First-principles data

| Crystal | Method | Remark | Result |
|---|---|---|---|
| melt-quenched amorphous S56Sb24Ge20 | r2SCAN+D3 | a learned potential made the glass | ΔE_form -0.199 eV atom⁻¹ |
| melt-quenched amorphous Hf0.88Al0.12O0.78N0.78 | r2SCAN+rVV10 | a learned potential made the glass | density ρ 9.488 g cm⁻³; Young modulus 171 GPa; mean cationic coordination number ⟨CN⟩ 5.65; average distance between bonded atoms 2.106 angstrom; per-atom formation energy -2.64 eV atom⁻¹ |
| melt-quenched amorphous SiO2-K2O-Na2O (molar ratio 80.2:10.2:9.6) | r2SCAN | a learned potential made the glass | low-frequency dielectric constant 5.73 |
| amorphous Sb15Te85 | r2SCAN+D3 | a learned potential made the glass | ΔE_form 0.0613 eV atom⁻¹ |
| melt-quenched amorphous S61As20Ge19 | r2SCAN+D3 | a learned potential made the glass | ΔE_form -0.188 eV atom⁻¹ |
| amorphous As41S36Se23 | r2SCAN | a learned potential made the glass | low-frequency dielectric constant 9.83 |
| melt-quenched amorphous SiO2-B2O3 (molar ratio 69.3:30.7) | r2SCAN | a learned potential made the glass | low-frequency dielectric constant 3.53 |
| melt-quenched amorphous SiO2-P2O5 (molar ratio 89.5:10.5) | r2SCAN+rVV10 | a learned potential made the glass | density ρ 2.301 g cm⁻³; Young modulus 62.7 GPa; mean cationic coordination number ⟨CN⟩ 4.03; average distance between bonded atoms 1.610 angstrom; per-atom formation energy -2.81 eV atom⁻¹ |
| a-Fe67B28W5 | r2SCAN | a learned potential made the glass | density ρ 8.099 g cm⁻³; ⟨CN⟩ 12.1; average distance between bonded atoms 2.441 angstrom; per-atom formation energy 0.00854 eV atom⁻¹ |
| amorphous Si50B22Na18Al10 oxide | r2SCAN+rVV10 | a learned potential made the glass | density ρ 2.207 g cm⁻³; Young modulus 47.9 GPa; mean cationic coordination number ⟨CN⟩ 4.03; average distance between bonded atoms 1.794 angstrom; per-atom formation energy -2.82 eV atom⁻¹ |
| melt-quenched amorphous SiO2-CaO-P2O5 (molar ratio 66.7:29.2:4.2) | r2SCAN+rVV10 | a learned potential made the glass | density ρ 2.640 g cm⁻³; Young modulus 65.8 GPa; mean cationic coordination number ⟨CN⟩ 4.61; average distance between bonded atoms 1.909 angstrom; per-atom formation energy -3.05 eV atom⁻¹ |
| melt-quenched amorphous Nb2O5-Bi2O3 (molar ratio 73:27) | r2SCAN with HSE06's shift | a learned potential made the glass | calculated Eg (Tauc) 3.84 eV; refractive index at 633 nm 2.238 |
| amorphous Si90K10 oxide | r2SCAN with HSE06's shift | a learned potential made the glass | calculated Eg (Tauc) 7.43 eV; refractive index at 633 nm 1.473 |
| melt-quenched amorphous SiO0.82N0.79 | r2SCAN+rVV10 | a learned potential made the glass | density ρ 2.677 g cm⁻³; Young modulus 155 GPa; mean cationic coordination number ⟨CN⟩ 4.00; average distance between bonded atoms 1.692 angstrom; per-atom formation energy -1.90 eV atom⁻¹ |
| melt-quenched amorphous In2O3-ZnO (44.9 mol% In2O3, balance ZnO) | r2SCAN with HSE06's shift | a learned potential made the glass | refractive index at 633 nm 2.139 |
| melt-quenched amorphous SiO2-K2O-P2O5 (molar ratio 66.7:18.7:14.7) | r2SCAN with HSE06's shift | a learned potential made the glass | calculated Eg (Tauc) 6.69 eV; refractive index at 633 nm 1.468 |
| melt-quenched amorphous Hf0.62Lu0.38O0.72N0.72 | r2SCAN+rVV10 | a learned potential made the glass | density ρ 9.889 g cm⁻³; Young modulus 151 GPa; mean cationic coordination number ⟨CN⟩ 5.67; average distance between bonded atoms 2.184 angstrom; per-atom formation energy -2.71 eV atom⁻¹ |
| melt-quenched amorphous Ge50Te50 | r2SCAN+rVV10 | a learned potential made the glass | density ρ 5.531 g cm⁻³; Young modulus 29.5 GPa; ⟨CN⟩ 3.02; per-atom formation energy 0.0656 eV atom⁻¹ |
| melt-quenched amorphous Si0.53Al0.19Mg0.18Zr0.1O1.3N0.28 | r2SCAN with HSE06's shift | a learned potential made the glass | calculated Eg (Tauc) 4.57 eV; refractive index at 633 nm 1.708 |
| melt-quenched amorphous Se48Te34Ge18 | r2SCAN with HSE06's shift | a learned potential made the glass | refractive index at 1550 nm 3.063 |
| melt-quenched amorphous SiO2-Na2O-B2O3 (molar ratio 73.4:15.8:10.8) | r2SCAN with HSE06's shift | a learned potential made the glass | calculated Eg (Tauc) 6.57 eV; refractive index at 633 nm 1.467 |
| melt-quenched amorphous B11C46N8Si35 (ρ = 2.866 g/cm³) | r2SCAN+rVV10 | a learned potential made the glass | Young modulus 307 GPa; average distance between bonded atoms 1.818 angstrom; per-atom formation energy 0.0635 eV atom⁻¹; scalar pressure -1.7 GPa |
| melt-quenched amorphous Se55Sb45 | r2SCAN+rVV10 | a learned potential made the glass | density ρ 5.269 g cm⁻³; Young modulus 19.0 GPa; ⟨CN⟩ 2.57; average distance between bonded atoms 2.669 angstrom; per-atom formation energy -0.155 eV atom⁻¹ |
| amorphous Nb37Al35La28 oxide | r2SCAN with HSE06's shift | a learned potential made the glass | calculated Eg (Tauc) 4.65 eV; refractive index at 633 nm 2.004 |
| melt-quenched amorphous Ge35Te35Sn15Se15 | r2SCAN with HSE06's shift | a learned potential made the glass | refractive index at 1550 nm 4.642 |
| a-Fe67B21Co12 | r2SCAN | a learned potential made the glass | density ρ 7.492 g cm⁻³; ⟨CN⟩ 12.2; average distance between bonded atoms 2.458 angstrom; per-atom formation energy 0.00459 eV atom⁻¹ |
| amorphous Si89Zr11 oxynitride with 20% N | r2SCAN+rVV10 | a learned potential made the glass | density ρ 2.797 g cm⁻³; Young modulus 96.8 GPa; mean cationic coordination number ⟨CN⟩ 4.14; average distance between bonded atoms 1.712 angstrom; per-atom formation energy -2.57 eV atom⁻¹ |
| melt-quenched amorphous SiO2-Al2O3-Y2O3 (molar ratio 72.6:19.1:8.3) | r2SCAN with HSE06's shift | a learned potential made the glass | calculated Eg (Tauc) 6.61 eV; refractive index at 633 nm 1.586 |
| amorphous Zr55La25Al20 | r2SCAN | a learned potential made the glass | density ρ 5.960 g cm⁻³; ⟨CN⟩ 11.9; average distance between bonded atoms 3.274 angstrom; per-atom formation energy -0.0328 eV atom⁻¹ |
| amorphous Ge25Te55Se20 | r2SCAN | a learned potential made the glass | low-frequency dielectric constant 19.0 |
| melt-quenched amorphous Se58Te24P11S7 | r2SCAN | a learned potential made the glass | low-frequency dielectric constant 16.4 |
| melt-quenched amorphous Sb60S21Ge10Te9 | r2SCAN with HSE06's shift | a learned potential made the glass | refractive index at 1550 nm 4.961 |